CGeSi9Sn in No. 8 by rev-vdW-DF2 -> computed energy gap 0.00 eV